Calculated properties

- amorphous SiO₂ bearing 4.1 OH groups per square nanometer, Cl atom (in C3H7Cl2Si; bonded to Si; one of 2 alike) of the adsorbed product of the step O-H* + Si(nPr)Cl3 → O-Si(nPr)Cl2* + HCl, coverage = 0.69/nm2: r2SCAN+rVV10 (remark: one small patch, and a learned potential made the glass; the surface is metastable, as it has a lower form; the product may have lower forms) Cl-Si bond distance 2.04 Å, Δz above the uppermost heavy atom of the adsorbate-free surface 2.0 Å